crystal & space group & case & functional & magnetic ions' share of the states at the poorer edge of the gap by DMFT, taken as 0 if there is no gap or a wide band sets it [%] \\
\hline
orthorhombic NbMnP & Pnma & double counting: fixed, bands: pbesol, kelvin: 600 & PBEsol+DMFT at 600 K with a fixed double counting & 0.00 \\
cubic ordered Zr0.5Ti0.5Fe2 & F-43m & double counting: fixed, bands: r2scan, kelvin: 600 & r2SCAN+DMFT at 600 K with a fixed double counting & 0.00 \\